Computed values

Compound; Space group; Method; Formation energy [eV/atom]
Mg4GaSn; #12; r²SCAN; -0.08
Ca11Mg9Zn4; #65; r²SCAN; -0.12